Calculated properties

Compound; System; Functional; Remark; van der Waals gap (distance between facing atomic planes) [Å]; Electrostatic potential jump from the vacuum below to the vacuum above [mV]; Interlayer shear mode frequency in the rigid-layer approximation [1/cm]; Interlayer breathing mode of rigid layers [1/cm]; Site-averaged interlayer electrostatic potential difference φ_upper − φ_lower [mV]; Transferred electron density Δn (bottom layer → top layer) [×10¹² cm⁻²]
AbBcA BaCcB structure of bilayer α-In2Se3 with octahedral sides in and tetrahedral sides out; at 2 GPa vertical pressure, sites listed from the bottom up, capitals for anions; r2SCAN+rVV10; "not checked against measurements; a layer's own planes slip at some shifts, so it may keep its form only by symmetry"; 2.776; 34.5; 17.5; 30.8; 33.5; -1.37